With MACE-MPA-0 (machine-learned potential), we obtain for a neutral Al-on-Lu antisite in Lu3AlO6 (R-3) (40-atom cell, from the pure elements) a defect formation energy of 2.94 eV.
With r²SCAN+SOC, we obtain for a Ta-for-Zr substitution in Zr2Ni2GaSb (#43) (substitution level 1/8) a calculated widest gap near the Fermi level of 0.732 eV and a calculated gap between filled and empty levels of 0.000 eV.
With r2SCAN, we obtain for a neutral Ag vacancy (site 1 of 2) in Ag3TaSe2Te2 (#35) (calculated in a cell of 32 atoms) a mean outward shift of the defect site's first shell of neighbours of -0.179 Å and a largest shift of a host atom of 0.212 Å.
With HSE03, we obtain for a neutral F self-interstitial in ScNiF5 (#15) (calculated in a cell of 28 atoms) (remark: not the ground state; doubtful) a calculated widest gap near the Fermi level of 2.878 eV.
With PBEsol, we obtain for a Ni-for-Au substitution in Y3Au2Al3 (#157) (substitution level 1/6) a density of states within about 0.4 eV of the Fermi level of 0.631 states/eV per atom.
Calculations on a (110) film of PbZrF6 (about 9 Å thick) with LDA yield an electron affinity of 3.49 eV.
With MS1, we obtain for the AgIn2PSe2 (100) surface (#119) (8.4 Å thick layer) (remark: doubtful: it includes the strain energy of another functional's geometry) a surface energy of 0.43 J/m².
Calculations on the (110) surface of ZrAu2 (I4/mmm) (7.5 Å film) with PBEsol yield a density of states within about 0.2 eV of the Fermi level of 0.577 states/eV per atom.
Calculations on a Cd-for-Al substitution (9-fold site) in Ti6Rh7Al16 (#225) (substitution level 1/16) with LDA (remark: doubtful: it includes the strain energy of another functional's geometry) yield a substitution energy of 1.91 eV.
With PBEsol, we obtain for a Sb-for-Si substitution (site 2 of 4) in Mo3Si4C7 (#160) (25% Sb substitution) a density of states within about 0.4 eV of the Fermi level of 0.387 states/eV per atom.
Calculations on Zn substituting for Fe in SrLaFeSnO6 (Pc) (1 in 4) with HSE06 (remark: not the ground state) yield a calculated widest gap near the Fermi level of 2.845 eV, a calculated gap between filled and empty levels of 0.000 eV, a net spin moment of the cell of 14 μB and a largest spin moment on one atom of 4.084 μB.
With LDA, we obtain for the Ni4CuAl3 (110) surface (#123) (6.1 Å thick layer) a work function of 4.96 eV.
Calculations on the Fr2RbLuF6 (110) surface (#225) (6.8 Å thick layer) with r²SCAN+D3(BJ)-ATM yield an electron affinity of 1.18 eV.
With HSE06, we obtain for a neutral H interstitial in Pb4SnS4Se (C2/m) (30-atom cell) a calculated widest gap near the Fermi level of 0.529 eV and a calculated gap between filled and empty levels of 0.000 eV.
With MS-B86bl, we obtain for YbCuPbSe3 (#63) a density of states within about 0.4 eV of the Fermi level of 0.664 states/eV per atom.
Calculations on a neutral As vacancy (site 2 of 3) in Ga2Al4As3Sb3 (#6) (calculated in a cell of 24 atoms) with r2SCAN (remark: doubtful) yield a net spin moment of the cell of 0.333 μB and a largest spin moment on one atom of 0.044 μB.
With r²SCAN+rVV10, we obtain for the ScPdAg (110) surface (#107) (9.7 Å thick layer) (remark: doubtful: it includes the strain energy of another functional's geometry) a surface energy of 1.41 J/m².
Calculations on a Pt-for-Rh substitution in CrRh3 (#221) (16.7% Pt substitution) with AM05 yield a density of states within about 0.4 eV of the Fermi level of 0.991 states/eV per atom, a spin polarisation near the Fermi level of 39.17 %, a net spin moment of the cell of 2.799 μB and a largest spin moment on one atom of 1.859 μB.
With HSE06, we obtain for a neutral Al-on-P antisite (next to 3 Al and 1 Ga) in Ga2Al2NP3 (#160) (32-site supercell, all Δμ = 0 relative to the elemental phases) (remark: doubtful: it includes the strain energy of another functional's geometry) a defect formation energy of 4.05 eV.
Calculations on the (110) surface of Ca3LaGe2 (Pmc21) (4.2 Å film) with HSE06 (remark: doubtful: it includes the strain energy of another functional's geometry) yield a surface energy of 0.67 J/m².
Calculations on ordered Hf2Ge0.5Si0.5 (#97) with vdW-DF-cx yield a density of states within about 0.4 eV of the Fermi level of 0.457 states/eV per atom.
Calculations on W2S2SeTe (#8) with LDA yield a calculated band gap of 0.81 eV.
With r2SCAN, we obtain for a neutral I vacancy (site 1 of 2) in PtBr2I2 (#2) (30-site supercell, all Δμ = 0 relative to the elemental phases) (remark: doubtful: it includes the strain energy of another functional's geometry) a defect formation energy of 1.80 eV.
Calculations on the Ru4Ni (001) surface (#71) (6.5 Å thick layer) with r²SCAN+rVV10 yield a surface energy of 3.22 J/m².
With HSE06, we obtain for the (010) surface of NiCu4Al2 (Cm) (8.9 Å film) a density of states within about 0.2 eV of the Fermi level of 0.249 states/eV per atom.
With SOGGA, we obtain for the AuBi2Te (11-20) surface (#166) (4.2 Å thick layer) a surface energy of 0.40 J/m².
Calculations on V3WB8 (P6/mmm) with RPA@r²SCAN yield an energy of mixing from VB2 and WB2 in the P6/mmm structure of -7.790 meV/atom.
Calculations on the RhAu8 (110) surface (#139) (12.1 Å thick layer) with vdW-DF3-opt1 yield a work function of 5.45 eV.
Calculations on MnRuIrGe (#216) with PBEsol+DMFT yield a largest lasting moment of a d shell in the paramagnet of 3.590 μB and a largest instantaneous moment of a d shell of 3.747 μB.
With r²SCAN+D3(BJ), we obtain for a Bi-for-Te substitution (next to 1 Ti and 2 Zr) in ordered Zr0.5Ti0.5Te2 (#10) (substitution level 1/16) a substitution energy of 1.54 eV.
With HSE06, we obtain for a Ti-for-In substitution (next to 4 P) in In4AlP3Sb2 (#119) (substitution level 1/12) a calculated widest gap near the Fermi level of 1.141 eV, a calculated gap between filled and empty levels of 1.141 eV, a net spin moment of the cell of 1 μB and a largest spin moment on one atom of 0.859 μB.
With PBEsol, we obtain for the PtZn3 (100) surface (#139) (3.8 Å thick layer) a work function of 4.25 eV.